Simulation summary

1. 1L-WSSe (Se side down)/Y(0001): r²SCAN+rVV10 with HSE06 band edges (remark: this method failed a lab check: a barrier's change between two contacts, against spectra) Schottky barrier Φ_n 0.638 eV, Schottky barrier Φ_p 1.292 eV
2. film of Sc₅Si₃ on Si(111), with segregated B: r²SCAN with HSE06 band edges (remark: this method failed its lab check) Schottky barrier Φ_n 0.38 eV, Schottky barrier Φ_p 0.74 eV
3. film of Ta₅Si₃ on Si(111), with segregated F: r²SCAN with HSE06 band edges (remark: this method failed its lab check) Schottky barrier Φ_n 0.49 eV, Schottky barrier Φ_p 0.63 eV
4. tetragonal CoPt(001)/spinel MgSc₂S₄(100) stack: r²SCAN+rVV10 with HSE06 band edges (remark: this method failed a lab check: a barrier's change between two metals on one substrate) Schottky barrier Φ_n 0.68 eV, Schottky barrier Φ_p 1.93 eV
5. film of VPd₂ on 4H-SiC(0001): r²SCAN with HSE06 band edges (remark: this method failed its lab check) Schottky barrier Φ_n 1.37 eV, Schottky barrier Φ_p 1.76 eV
6. film of HfRh₃ on Ge(110): r²SCAN with HSE06 band edges (remark: this method failed its lab check) Schottky barrier Φ_n 0.58 eV, Schottky barrier Φ_p 0.07 eV
7. film of VPd₂ on Ge(111): r²SCAN with HSE06 band edges (remark: this method failed its lab check) Schottky barrier Φ_n 0.67 eV, Schottky barrier Φ_p -0.02 eV
8. HfOs on F-terminated diamond(001): r²SCAN with HSE06 band edges (remark: this method failed its lab check) Schottky barrier Φ_n 0.39 eV, Schottky barrier Φ_p 4.90 eV
9. film of Pd on α-Ga₂O₃(0001): r²SCAN with HSE06 band edges (remark: this method failed its lab check) Schottky barrier Φ_n 1.93 eV, Schottky barrier Φ_p 2.69 eV [experiment: Pd on Ga2O3 (β): Schottky barrier for electrons = 1.27 eV (single crystal, (010) face, 300 K, internal photoemission)]
10. film of RhSn on c-BN(001): r²SCAN with HSE06 band edges (remark: this method failed its lab check) Schottky barrier Φ_n 4.12 eV, Schottky barrier Φ_p 1.67 eV
11. orthorhombic Hf₃AlN(001)/cubic CdSe(110) stack: r²SCAN+rVV10 with HSE06 band edges (remark: this method failed a lab check: a barrier's change between two metals on one substrate) Schottky barrier Φ_n -0.13 eV, Schottky barrier Φ_p 1.52 eV
12. TiGe2 on GaSb(110): r²SCAN with HSE06 band edges (remark: this method failed a lab check: a barrier's change between two contacts on one III–V crystal; this method failed a lab check: a barrier's change between two nitrides or other such compounds on Si or Ge) Schottky barrier Φ_n 0.33 eV, Schottky barrier Φ_p 0.21 eV
13. film of HfN on 6H-SiC(0001): r²SCAN with HSE06 band edges (remark: this method failed its lab check) Schottky barrier Φ_n 1.13 eV, Schottky barrier Φ_p 1.77 eV
14. monolayer WSe2 on NiSi2(110): r²SCAN+rVV10 with HSE06 band edges (remark: this method failed a lab check: a barrier's change between two contacts, against spectra) Schottky barrier Φ_n 1.209 eV, Schottky barrier Φ_p 0.54 eV
15. orthorhombic Ru₅Si₃(010)/fluorite CaF₂(110) stack: r²SCAN+rVV10 with HSE06 band edges (remark: this method failed a lab check: a barrier's change between two metals on one substrate) Schottky barrier Φ_n 3.50 eV, Schottky barrier Φ_p 5.99 eV
16. film of Zr on Si(110): r²SCAN with HSE06 band edges Schottky barrier Φ_n 0.45 eV, Schottky barrier Φ_p 0.67 eV [experiment: Zr on Si: Schottky barrier for electrons = 0.55 eV (n-type Si, contact is silicide formed by reaction of the metal), Schottky barrier for holes = 0.55 eV ((111) face, p-type, polycrystalline contact, photoresponse)]
17. tetragonal PdHg(110)/cubic CdS(110) stack: r²SCAN+rVV10 with HSE06 band edges (remark: this method failed a lab check: a barrier's change between two metals on one substrate) Schottky barrier Φ_n 0.35 eV, Schottky barrier Φ_p 1.76 eV
18. film of Gd on CdSe(0001): r²SCAN with HSE06 band edges (remark: this method failed a lab check: a barrier's change between two contacts on one III–V crystal; this method failed a lab check: a barrier's change between two nitrides or other such compounds on Si or Ge; 4f levels left out) Schottky barrier Φ_n -0.07 eV, Schottky barrier Φ_p 1.48 eV
19. CoSi₂(001)//Si₀.₅Ge₀.₅(001) interface, Sb on Ge/Si site, incorporated dose: 1.62x10^14 at/cm2: HSE06 (remark: a nearly equal site gives another shift; an idealized interface; the same calculation in r2SCAN failed its lab check) electron Schottky barrier height 0.15 eV, p-type Schottky barrier height 0.78 eV
20. NiSi2 on Si(001), with segregated B: r²SCAN with HSE06 band edges (remark: this method failed its lab check) Schottky barrier Φ_n 0.67 eV, Schottky barrier Φ_p 0.45 eV
21. hexagonal Hf₅Al₃N(0001)/cubic GeTe(111) stack: r²SCAN+rVV10 with HSE06 band edges (remark: this method failed a lab check: a barrier's change between two metals on one substrate) Schottky barrier Φ_n 0.11 eV, Schottky barrier Φ_p 0.17 eV
22. film of ZrCu₅ on GaN(10-10): r²SCAN with HSE06 band edges (remark: this method failed its lab check) Schottky barrier Φ_n 0.58 eV, Schottky barrier Φ_p 2.57 eV
23. film of YGa₂ on diamond(001): r²SCAN with HSE06 band edges (remark: this method failed its lab check) Schottky barrier Φ_n 3.99 eV, Schottky barrier Φ_p 1.31 eV
24. Ta2Si on InP(001): r²SCAN with HSE06 band edges (remark: this method failed its lab check) Schottky barrier Φ_n 0.39 eV, Schottky barrier Φ_p 0.94 eV